DFT results

The (1 0 0) surface of BaPtZn$_3$ in I4mm (6.6 Å thick) was studied in HSEsol+SOC (remark: doubtful: it includes the strain energy of another functional's geometry), where its surface energy γ equals 0.80 J m⁻².
Within PBEsol, the (100) surface of CsAlTe2 in I4/mcm (13.5 Å film) is found to have a surface energy γ of 0.18 J m⁻².
Te substituting for As (site 1 of 3) in Ga4AlAs5 in I-4m2 (1 in 15) was studied in r²SCAN, where its unit-cell parameter a equals 4.040 Å, its cell length c equals 28.59 Å, its mean dopant-site bond length (CN = 4) equals 2.702 Å and its ΔV/V (per-atom volumes) equals 2.455 %.
Within HSE06, selenium substituting for zinc (site 2 of 5) in ZnS in Cm (1 out of 15) is found to have a substitution energy of 4.05 eV.
Within RS-DDH, N substituting for O (site 1 of 4) in BaCaSn2O6 in Pmn21 (1 in 24) is found to have a calculated energy of the lowest unoccupied state relative to the highest occupied state of 3.182 eV, a total spin moment per cell of 1 Bohr magnetons and a maximum atom-resolved spin moment of 0.745 Bohr magnetons.
Within r²SCAN, Mg$_2$Nb$_2$O$_7$ in C2/m is found to have a V/N of 13.5 Å³/atom.
Within HSE06, ZrTa$_7$C$_4$ in P3m1 is found to have a V/N of 14.1 Å³/atom.
TaV3Fe4P4 in Pm was studied in r²SCAN, where its D$_{calc}$ equals 8.162 g/cm³, its average distance from each atom to its closest neighbor equals 2.287 Å, its unit-cell parameter a equals 5.928 Å, its b equals 3.491 Å, its cell length c equals 6.695 Å and its β (conventional cell) equals 90.15 °.
In2Al2P3Sb in Cm was studied in HISS, where its calculated energy gap equals 1.38 eV.
The (100) surface of YRh2Ga2 in P4/nmm (4.2 Å film) was studied in r²SCAN, where its WF equals 4.14 eV.
Within PET-OMat-S (machine-learned potential), MgZr$_3$Sc$_3$Sn in Pm is found to have a V/N of 22.7 Å³/atom.
Within SCAN+rVV10, the (110) surface of GeTe2 in I-42d (20.5 Å film) is found to have an electron affinity χ of 4.80 eV.
Within optB88-vdW, a neutral N interstitial in Ir5RhAl6 in Cmmm (36-atom cell, from the pure elements) (remark: doubtful: it includes the strain energy of another functional's geometry) is found to have a ΔE$_f$ of 3.05 eV.
Within MS-B86bl, cadmium substituting for indium (next to 4 As) in In$_3$Ga$_2$As$_2$Sb$_3$ in F222 (1 out of 9) (remark: doubtful: it includes the strain energy of another functional's geometry) is found to have a substitution energy of 0.60 eV.
FrAgSnCl$_2$F$_4$ in C2 was studied in PBEsol, where its low-frequency dielectric constant equals 5.5.
Within PBEsol, neutral antisite zirconium on the copper sublattice in ZrRh$_2$Cu in Fm$\bar{3}$m (supercell of 32 atoms) is found to have a near-Fermi-level density of states (DOS, window half-width ≈ 0.4 eV) of 0.483 states/eV per atom.
The (11$\bar{2}$0) surface of CsCaSbCl$_6$ in P312 (10.5 Å thick) was studied in HSE06, where its ionization potential (IP) equals 7.31 eV.
Bi substituting for In (6-fold site) in Pt2In3 in P-3m1 (1 in 18) was studied in PBEsol, where its substitution energy equals 1.24 eV.
A neutral germanium monovacancy (next to 3 Si and 1 Sn) in Sn$_4$Si$_3$Ge$_5$ in P3m1 (supercell of 36 atoms) was studied in MS1, where its calculated energy of the lowest unoccupied state relative to the highest occupied state equals 0.000 eV.
Within MVS, BaH2SiP4O14 in P-1 is found to have a calculated maximum bandgap in the neighbourhood of the Fermi energy of 7.133 eV and a calculated energy of the lowest unoccupied state relative to the highest occupied state of 7.133 eV.
Within LDA, UNi$_2$As$_2$ in P4/nmm is found to have a near-Fermi-level density of states (DOS, window half-width ≈ 0.2 eV) of 1.911 states/eV per atom, a DOS spin polarization near E$_F$ of 73.53 % and a maximum atom-resolved spin moment of 1.844 Bohr magnetons.
Within r²SCAN, a neutral native lithium interstitial in Li$_2$BaMnV$_2$O$_8$ in P$\bar{3}$ (supercell of 42 atoms) is found to have a total spin moment per cell of 16 Bohr magnetons and a maximum atom-resolved spin moment of 4.270 Bohr magnetons.
Within LDA, selenium substituting for chlorine (6-fold site) in RbCl$_2$ in I4/mmm (1 out of 20) is found to have a total spin moment per cell of 1 Bohr magnetons and a maximum atom-resolved spin moment of 0.711 Bohr magnetons.
Within HSE06, the (10-10) surface of Fe6SiGe2 in P-62m (22.3 Å film) is found to have a net spin moment of 1.62 μ_B/atom.
Within PBEsol, a neutral silicon monovacancy (site 3 of 7) in Si$_{13}$C in Imm2 (supercell of 28 atoms) (remark: doubtful) is found to have a total spin moment per cell of 0.138 Bohr magnetons and a maximum atom-resolved spin moment of 0.042 Bohr magnetons.
Within EAM (force field), AuCu3Al2 in I41/amd is found to have a C$_{44}$ of 49.88 GPa and a ν (Hill average) of 0.363.
Within HSE06, a thin (10$\bar{1}$0)-oriented layer of LaRhGa (slab thickness of about 12 Å, indexed in the ordered cell, La atoms nearest the surface replaced with Y) is found to have a near-Fermi-level density of states (DOS, window half-width ≈ 0.2 eV) of 0.566 states/eV per atom.
Silver substituting for magnesium (next to 2 Al, 2 In and 8 Mg) in Mg$_6$InAl in P4/mmm (8.33% Ag doping) was studied in PBEsol, where its near-Fermi-level density of states (DOS, window half-width ≈ 0.4 eV) equals 0.429 states/eV per atom.
Within HSE06, the (1 0 0) surface of HfGeO$_4$ in P4/nbm (10.2 Å thick) is found to have a surface energy γ of 0.98 J m⁻².
The (100) face of tetragonal Br2Cl4Cs2Ir in I4/mmm (slab thickness = 14.8 Å) was studied in N12 (remark: doubtful: it includes the strain energy of another functional's geometry), where its surface energy γ equals 0.05 J m⁻².
Within r²SCAN, ruthenium substituting for iridium in IrNi$_2$Zn$_4$ in I4/mmm (1 out of 4) is found to have a unit-cell parameter a of 5.696 Å, a cell length c of 5.953 Å, a mean dopant-site bond length (CN = 12) of 2.612 Å and a ΔV/V (per-atom volumes) of -0.327 %.
Within HSE03, a thin (100)-oriented layer of Pt$_5$Ag$_6$ (film thickness ~9 Å, {211}-oriented with respect to the parent cubic axes, Ni in place of the outermost Pt) is found to have a net spin moment of 0.19 μ_B/atom.